Calculated properties

HSE06 predicts that the arsenic–iron complex (As$_{\mathrm{N}}$–Fe$_{\mathrm{Ga}}$) in α-GaN (charge +1, spin 2, about C3v symmetry, nucleus: As with 1 Fe at 2.30 Å and 3 Ga at 2.32 Å, part of the defect, 2.3 Å from the atom with the most spin) (remark: may be spin-contaminated) has a quadrupole coupling eQVzz/h of ⁷⁵As of 267 MHz, a field-gradient asymmetry η of 0.00, a net spin on the atom (in its Voronoi cell) of -0.216 electrons, a net s spin on the atom (in its PAW sphere) of 0.001 electrons, a net p spin on the atom (in its PAW sphere) of -0.143 electrons and a net d spin on the atom (in its PAW sphere) of 0.003 electrons. r²SCAN on HSE06 geometries predicts that a ruthenium atom occupying a titanium lattice site in rutile TiO$_{2}$ (charge +2, spin 1, about C2 symmetry, nucleus: Ti with 6 O at 1.83 to 2.12 Å, 3.04 Å from the atom with the most spin, mean of 2 alike) (remark: not checked against measurements) has a quadrupole coupling eQVzz/h of ⁴⁷Ti of -15.8 MHz. PBEsol on HSE06 geometries predicts that a beryllium atom occupying a silicon lattice site in 4H-SiC (4H polytype, charge 0, spin 1, on the hexagonal site of Si, about Cs symmetry) (remark: such values missed their lab check; not corrected for spin contamination) has a zero-field splitting D (spin-spin part only) of 1406 MHz and a size of the zero-field splitting E (spin-spin part only) of 158 MHz. r²SCAN+rVV10 gives the ligand transfer O* + BF3 → O-BF2* + F*, which hands F to a top Zn atom (originally bonded to 3 O) on clean (10$\bar{1}$0)-oriented slab of wurtzite ZnO (1.34 nm² cell) (remark: not checked against measurements; a higher saddle may lie on the way; the saddle covers only part of the step) a reverse barrier of 0.11 eV. r²SCAN-D4//ωB97X-D3(BJ) predicts that the reactant complex of the gas-phase ligand exchange Sc(Me-amd)Cp2 + AlH3 → ScH(Me-amd)Cp + AlH2Cp (singlet; Me-amd: N,N'-dimethylacetamidinate) (remark: not checked against measurements) has an enthalpy at 298 K relative to the separated reactants of -157.6 kJ/mol. LAK on r²SCAN geometries predicts that an O atom (bonded to 3 Ga; 3.23 Å from the defect) at an O vacancy (charge +2; the missing O was bonded to 3 Ga; nearest metals Ga at 2.1 Å, Ga at 2.5 Å, Ga at 2.8 Å, Ga at 3.1 Å and Ga at 3.2 Å) in amorphous In-Ga mixed oxide with a molar In-to-Ga ratio of 1:5 (remark: such values missed their lab check; a learned potential made the glass) has a quadrupole coupling C_Q of ¹⁷O of 4.73 MHz. rev-vdW-DF2 on r²SCAN+rVV10 geometries gives one Ne atom in amorphous phase of Ga$_{2}$O$_{3}$ (at one cell's bottleneck, in a ring of 5 Ga and 5 O atoms, centred 1.52 Å from the nearest atom of the undisturbed glass, closest contact Ne to O 2.22 Å) (remark: not checked against measurements; a learned potential made the glass; bonds of the glass change) a barrier to permeation (highest point of the easiest path through the glass, relative to the free gas) of 2.69 eV and a barrier to diffusion (highest point of the easiest path through the glass, relative to the lowest site) of 2.66 eV. RPBE//rev-vdW-DF2 predicts that the reaction Cu(dmap)2* → Cu(CH3N(CH3)CH2C(CH3)O)(dmap)* + H* on Al-terminated θ-CuAl2(001) precovered with 16.4 H per nm² (1.83 nm² cell, dmap: 1-dimethylamino-2-propoxide) (remark: the saddle has no imaginary mode on a rigid slab; the surface itself rearranges; the layer rearranges into a higher form than its reference, and a lower one may exist; may include a further rebuilding of the surface) has an energy of the transition state relative to the gas-phase reactant of 1.43 eV. r²SCAN molecular dynamics predicts that the recoil ejection of HfCl from the surface of hydroxylated monoclinic HfO2(001), with 7.6 bridging OH per nm², then modified (OH replaced by Cl: 1.9 per nm²) (kick along the outward normal to the group HfCl as a whole, which has 5 Hf-O bonds to the surface and whose Hf lies 2.25 Å below the highest atom, 1.06 nm² cell at 0 K, one trajectory after a recoil of 20.37 eV, the departing fragment being the kicked atoms with any ligands that hung on them, less any that have broken away) (remark: may be off, as the trajectory didn't conserve energy well) has a greatest force pulling the departing fragment back of 6.76 eV/Å and a rise of the departing fragment at the greatest force of 1.13 Å. transition-state theory on RPBE with r²SCAN+rVV10's prefactor predicts that a single adatom of Ta at a step of type A (square microfacet) on Os(0001) (remark: the same calculation in r2SCAN+rVV10 missed its lab check on barriers) has a rate per path of descending the step by a hop (25 °C) of 1e-07 s⁻¹, a rate per path of descending the step by a hop (100 °C) of 0.00083 s⁻¹, a rate per path of descending the step by a hop (250 °C) of 23 s⁻¹ and a rate per path of descending the step by a hop (400 °C) of 6600 s⁻¹. PBEsol on r²SCAN+rVV10 geometries gives a shorted capacitor of polar (Pca21) Hf0.5Zr0.5O2 (001) between Ti-ended TiN(111) electrodes (8 cation planes thick, ordered alloy, rock-salt TiN strained to fit the film, abrupt single-domain model, polarization counted from cubic fluorite, with Mo in place of the metal of the electrode's first plane at its top interface, polarized away from the top interface) (remark: not checked against measurements; the film became distorted at an interface) an out-of-plane electric field in the film (negative if it opposes the polarization) of -4.8 MV/cm. HSE06 on r²SCAN geometries predicts that a Ga atom (neighbours O at 1.85, 1.92 and 1.96 Å; H at 1.54 Å; nearest metal Ga at 2.91 Å; 1.54 Å from the defect) at interstitial H (charge -1; as H on metal; nearest metals Ga at 1.5 Å, Zn at 2.8 Å, Zn at 2.9 Å, Ga at 3.1 Å and Ga at 3.2 Å) in amorphous Ga-Zn mixed oxide with a molar Ga-to-Zn ratio of 1:1 (remark: such values missed their lab check; a learned potential made the glass; usually not the lowest form at this charge) has a quadrupole coupling C_Q of ⁷¹Ga of -39.2 MHz and a field-gradient asymmetry η of 0.35. rev-vdW-DF2 gives N$_{2}$H$_{4}$ adsorbed on Mo(321) with a precoverage of 3.0 (CH$_{3}$)$_{3}$CN nm⁻² (1.67 nm² cell) (remark: the layer has a lower arrangement that the search missed; the search may have missed a lower arrangement of the layer) a shortest bond from adsorbate N to surface Mo of 2.29 Å, a longest N-H bond length within the adsorbate of 1.04 Å and a N-N bond length within the adsorbate of 1.46 Å. r²SCAN with a full core hole predicts that an O atom (of a hydroxyl; neighbours Ga at 1.92 Å (which has 6 O), Zn at 2.03 Å (5 O), In at 2.59 Å (6 O); H at 0.984 Å; 0.98 Å from the defect) at interstitial H (charge +1; as a hydroxyl; nearest metals Ga at 2.4 Å, Zn at 2.4 Å, Zn at 2.7 Å, In at 3.0 Å and In at 3.2 Å) in In-Ga-Zn oxide (amorphous, 3:1:1 metal atomic ratio) (remark: such values missed their lab check; a learned potential made the glass) has a shift of the onset of the O K-edge absorption (relative to the same atom without the defect) of 1.93 eV and a shift of the centroid of the O K-edge absorption (relative to the same atom without the defect) of 0.90 eV. HSE06 ΔSCF gives an As atom (bonded to 1 Ga at 2.42 Å, 2 Al at 2.45 to 2.63 Å and 1 In at 2.63 Å; 3.7 Å from the defect's centre; 1.0 Å into the In0.5Ga0.5As from the interface) at a regular As-As bond with added F (charge -1; 0.2 Å into the In0.5Ga0.5As from the interface) in a stack of Al$_{2}$O$_{3}$ on arsenic-terminated (001) In$_{0.5}$Ga$_{0.5}$As (remark: atoms' shifts narrowly missed their lab check; one small model of the interface; the alloy is an ordered stand-in; the passivant doesn't stay bonded at the defect) a core-level As 3d binding-energy shift (relative to the mean line inside the In0.5Ga0.5As without the defect) of -0.71 eV. LAK on r²SCAN geometries predicts that a Ga atom (bonded to 5 O at 1.83 to 2.18 Å) in In-Ga-Zn oxide (amorphous, 1:3:2 metal atomic ratio) (defect-free, quenched sample 6) (remark: such values missed their lab check; a learned potential made the glass) has a quadrupole coupling C_Q of ⁷¹Ga of -24.5 MHz.